First-principles data

Within r2SCAN, a Ga atom (bonded to 5 O at 1.86 to 1.96 Å) in amorphous InGaZnO4 (defect-free, quenched sample 6) (remark: such values missed their lab check; a learned potential made the glass) is found to have a nuclear quadrupole coupling constant C_Q of ⁷¹Ga of 11.3 MHz and an asymmetry η_Q of the quadrupole coupling tensor of 0.26.